Calculated properties

| crystal | space group | system | method | result |
|---|---|---|---|---|
| ZnCdBeTe3 | P3m1 | - | SevenNet-0+D3(BJ) (machine-learned potential) | C44 9.58 GPa |
| GaSb | Pa-3 | under 2 GPa | GGA-PBEsol | average DOS within approximately ±0.4 eV of the Fermi level 0.204 states/eV per atom; enthalpy with the R-3m phase taken as zero -164.1 meV/atom |